Crystal	System	Method	Remark	Ga 1s BE shift (initial state only) vs. mean Ga BE of the defect-free film [eV]	Initial-state ΔBE(Ga 1s) vs. the same atom without the defect [eV]
amorphous InGaZnO4	Ga atom (bonded to 4 O; 3.59 Å from the defect) at interstitial H (charge +1; as a hydroxyl; nearest metals Zn at 2.4 Å, Zn at 2.5 Å, Zn at 2.5 Å, In at 2.7 Å and Ga at 2.9 Å)	DFT (r2SCAN)	not checked against measurements; a learned potential made the glass; without the cell's charged background, about 0.2 eV higher per unit of positive charge; with the core hole its sign may differ	0.09	0.26